## LaSiTe3 (P-31m)
HSE06+D3 results
calculated energy gap: 1.58 eV